DFT results

Pd₄Au₃ intermetallic in C2/m; r2SCAN; electronic DOS at the Fermi energy 0.77 per eV per atom
La₈SiSb₅ in I4̄; r2SCAN+rVV10; bulk modulus B0 59 GPa
Rh₅Pt intermetallic in P4/mmm; r2SCAN; intensity reflection coefficient at 450 nm 77 %; intensity reflection coefficient at 550 nm 81 %; intensity reflection coefficient at 633 nm 82 %; intensity reflection coefficient at 650 nm 82 %
Mo₃PtN (molybdenum platinum nitride) in Pm3̄m; r2SCAN; avg. Bader vol. (Mo) 13.2 Å³; avg. Bader vol. (Pt) 20.2 Å³; avg. Bader vol. (N) 7.9 Å³